{"compound": "CsBiO2", "space_group": "No. 15", "method": "r2SCAN", "average high-frequency dielectric constant": 3.616, "n∞ (orientational average)": 1.902}
{"compound": "ZnTe", "system": "under +1.5% shear between [001] and [110]", "method": "PBEsol", "remark": "doubtful", "average high-frequency dielectric constant": 9.118, "n∞ (orientational average)": 3.020, "experiment": "unstrained ZnTe (cubic, point group -43m, F-43m): refractive index 2.93 (single crystal, at 690 nm); unstrained ZnTe (zincblende, F-43m): electronic permittivity 7.3"}